{"formula": "LaBr₂I", "sg": "Cmcm", "xc": "PBEsol", "elastic Debye temperature [K]": 141.2}